Calculated properties

compound & case & method & remark & harmonic wavenumber of the band's lowest mode [cm-1] & harmonic wavenumber of the band's highest mode [cm-1] \\
\hline
OH-terminated α-cristobalite SiO$_2$(101) with 4.9 single Si-OH groups per nm² & band of the symmetric C-H stretch of CH3 bonded to Al (4 modes per cell) at the reacting site after the step O-SiMe3* + Al2Me6 → O-Al2Me5* + SiMe4 (earlier: SiMe3(NMe2) binds at O-H and loses NMe2 as HNMe2), 1.6 nm² cell & r2SCAN+rVV10 & such values missed their lab check in r2SCAN+rVV10; the product may have lower forms & 2979 & 2995 \\